Calculated properties

Within HSE06 on r2SCAN geometries, an In atom (neighbours O at 2.10, 2.15, 2.18, 2.23, 2.24 and 2.34 Å; nearest metal Ga at 2.98 Å; 4.17 Å from the defect) at interstitial H (charge 0; as H on metal; nearest metals Zn at 1.7 Å, In at 1.9 Å, Ga at 2.8 Å, Zn at 2.8 Å and In at 2.9 Å) in a-InGaZnO4 (remark: a learned potential made the glass; the structure isn't a minimum in HSE06; this form is never the stable one in HSE06) is found to have a spin-up minus spin-down s-electron count in the atomic PAW sphere of -0.001 electrons, a p-electron spin moment of the atom within its PAW sphere of -0.001 electrons and a d component of the site-projected spin magnetisation (PAW sphere) of 0.000 electrons.